DFT results

[r2SCAN] Mg3Tl4Al2 (C2/m): mean nearest-neighbour (NN) distance of magnesium for a coordination number of 14 = 3.319 Å